First-principles data

## rutile SnO$_{2}$ (P4$_{2}$/mnm), H interstitial defect, net charge +1 e
r²SCAN results
minimum hydrogen–oxygen separation r$_{min}$: 0.99 Å
H–O stretching force constant for the nearest O atom: 38.7 eV/Å²
2nd shortest H-O interatomic distance around H: 2.05 Å
radial H–O force constant k$_{r}$ (2nd closest neighbouring O atom): -1.6 eV/Å²
hydrogen–oxygen separation for the 3rd to 4th closest neighbouring oxygen atoms: 2.33 Å
k$_{stretch}$(H–O) for the 3rd–4th nearest O: -0.5 eV/Å²

## monoclinic HfO$_{2}$, H interstitial defect, net charge +1 e
HSE06 results
minimum hydrogen–oxygen separation r$_{min}$: 0.97 Å
H–O stretching force constant for the nearest O atom: 42.8 eV/Å²
2nd shortest H-O interatomic distance around H: 1.90 Å
radial H–O force constant k$_{r}$ (2nd closest neighbouring O atom): -1.0 eV/Å²
interatomic distance r(H–O) to the 3rd closest O atom: 2.27 Å
H–O stretching force constant for the 3rd nearest O atom: -0.6 eV/Å²

## α-Al$_{2}$O$_{3}$ (R-3c), H interstitial defect, net charge +1 e
r²SCAN results
minimum hydrogen–oxygen separation r$_{min}$: 1.00 Å
H–O stretching force constant for the nearest O atom: 32.5 eV/Å²
2nd shortest H-O interatomic distance around H: 1.70 Å
radial H–O force constant k$_{r}$ (2nd closest neighbouring O atom): -2.0 eV/Å²
minimum hydrogen–aluminum separation r$_{min}$: 2.02 Å
H–Al stretching force constant for the nearest Al atom: 3.7 eV/Å²